Simulation summary

Compound  Symmetry  Functional  Result
trigonal ordered Sc0.5Ga0.25Al0.25N  P3m1  DFT-PBEsol  elastic stiffness constant C13 123.9 GPa; elastic stiffness constant C33 216.9 GPa; elastic stiffness constant C44 57.58 GPa; Voigt-Reuss-Hill Poisson ratio ν_VRH 0.330; polycrystalline longitudinal elastic wave velocity vl 7.840 km s⁻¹; shear sound speed (polycrystalline) 3.949 km s⁻¹
rhombohedral InPd2La  R-3m  DFT-HSE06  elastic stiffness constant C13 51.95 GPa; elastic stiffness constant C33 96.18 GPa; elastic stiffness constant C44 27.45 GPa; Voigt-Reuss-Hill Poisson ratio ν_VRH 0.324; polycrystalline longitudinal elastic wave velocity vl 3.718 km s⁻¹; shear sound speed (polycrystalline) 1.896 km s⁻¹
rhombohedral LaFBrI  R3m  vdW-DF-C09  elastic stiffness constant C13 12.92 GPa; elastic stiffness constant C33 30.46 GPa; elastic stiffness constant C44 7.78 GPa; Voigt-Reuss-Hill Poisson ratio ν_VRH 0.294
rhombohedral ordered InSe0.75S0.25  R3m  DFT (LDA)  elastic stiffness constant C13 15.45 GPa; elastic stiffness constant C33 35.45 GPa; elastic stiffness constant C44 10.90 GPa; Voigt-Reuss-Hill Poisson ratio ν_VRH 0.273
tetragonal NbHfC2  P4/mmm  DFT-PBEsol  elastic stiffness constant C13 119.0 GPa; elastic stiffness constant C33 632.3 GPa; elastic stiffness constant C44 181.1 GPa; Voigt-Reuss-Hill Poisson ratio ν_VRH 0.210; polycrystalline longitudinal elastic wave velocity vl 7.294 km s⁻¹; shear sound speed (polycrystalline) 4.420 km s⁻¹
trigonal TePBr  P3m1  HSE06+D3(BJ)  elastic stiffness constant C13 17.63 GPa; elastic stiffness constant C33 47.32 GPa; elastic stiffness constant C44 19.75 GPa; Voigt-Reuss-Hill Poisson ratio ν_VRH 0.225
Be2Cd3Te5  I-4m2  DFT-PBEsol  elastic stiffness constant C13 39.30 GPa; elastic stiffness constant C33 70.94 GPa; elastic stiffness constant C44 24.98 GPa; Voigt-Reuss-Hill Poisson ratio ν_VRH 0.317; polycrystalline longitudinal elastic wave velocity vl 3.606 km s⁻¹; shear sound speed (polycrystalline) 1.865 km s⁻¹
rhombohedral ordered Mg0.25Cd0.75S0.25Te0.75  R3m  DFT-PBEsol  elastic stiffness constant C13 29.81 GPa; elastic stiffness constant C33 70.55 GPa; elastic stiffness constant C44 11.24 GPa; Voigt-Reuss-Hill Poisson ratio ν_VRH 0.356; polycrystalline longitudinal elastic wave velocity vl 3.445 km s⁻¹; shear sound speed (polycrystalline) 1.629 km s⁻¹